First-principles data

* ZnAu$_2$GeTe$_4$ in I-4, No. 82: PET-OMat-S (machine-learned potential) (remark: without LO-TO splitting) highest optical phonon frequency at Γ 191 1/cm
* Cd$_2$Mg$_3$Sr in P6/mmm, No. 191: PBEsol K$_0$ 37 GPa